Calculated properties

formula & symmetry & case & theory & remark & result \\
\hline
(1 1 0) alpha-strontium metagermanate surface & - & - & r2SCAN meta-GGA & - & surface energy per unit area 0.77 J/m^2 \\
Al$_2$BeSiN$_4$ & I-42m & - & r2SCAN meta-GGA & - & fixed-lattice temperature coefficient of the bandgap dE_g/dT around 300 K using r2SCAN phonons -0.292 meV/K \\
Zn$_4$Se$_3$S & I-42m & temperature: 900, bands: hse06, carriers: electrons, doping: 19 & AMSET without the carriers' screening of phonons (r²SCAN's bands fitted to HSE06's, with spin-orbit coupling) & - & ratio of POP to total scattering rate for electrons in the pristine crystal at T = 900 K 94 %; Fröhlich scattering rate for electrons in the pristine material at 900 K 120.2 per ps; AMSET n-type conductivity at 900 K for n = 10¹⁹ cm⁻³ 102 S/cm; AMSET-predicted Seebeck coefficient α at 900 K for 10¹⁹ cm⁻³ electron doping -210 uV/K \\
TlSeS$_2$ & P1 & - & perturbation theory (r²SCAN) & - & clamped-ion permittivity ε$_∞$ used for AMSET transport calculations 7.4 \\
(11-20) Fe$_3$Zr$_2$Ge surface & P6$_3$/mmc & - & r2SCAN meta-GGA & - & surface energy per unit area 2.15 J/m^2 \\
In$_3$NbTi$_4$ & P4/mmm & - & r²SCAN+rVV10 & - & highest ⁹³Nb NQR transition frequency ν$_{NQR}$ 5.11 MHz \\
AcBi & Fm-3m & - & HSE06 hybrid DFT & - & calculated E$_g$ 0.00 eV \\
BiSe2 & C2/m & - & r²SCAN+D4 & - & maximum directional lattice thermal conductivity at 300 K from the Boltzmann transport equation with r2SCAN 2.06 W/m·K \\
Zr3InC2 & P63/mmc & - & r2SCAN meta-GGA & - & incompressibility 147 GPa \\
Ho3TlN & Pm-3m & - & r2SCAN meta-GGA & - & ΔH$_f$ -1.14 eV per atom \\
LaTlSe$_2$ & R-3m & - & HSE06 hybrid DFT & - & calculated direct band gap 2.68 eV \\
(1 1 0) ReK$_4$O$_5$ surface & I4 & - & r2SCAN meta-GGA & perhaps lowered by a distortion & surface energy per unit area 0.34 J/m^2 \\
Au$_3$Ta & P4/mmm & - & r2SCAN meta-GGA & - & calculated E$_g$ 0.00 eV \\
BiNaTe$_2$ & Fd-3m & - & HSE06 hybrid DFT & - & calculated E$_g$ 1.77 eV \\
Cu2BeGeTe4 & I-4 & - & r2SCAN meta-GGA & - & cell volume per atom 25.6 Å³/atom \\
(0 1 2) Pd$_6$Nd$_3$Sb$_5$ surface & Pmmn & - & r2SCAN meta-GGA & perhaps lowered by a distortion & surface energy per unit area 0.94 J/m^2 \\